First-principles data

1. intermetallic IrPtCuAl3 in Pmmm: PBEsol density of states within about 0.2 eV of the Fermi energy 0.340 states/eV per atom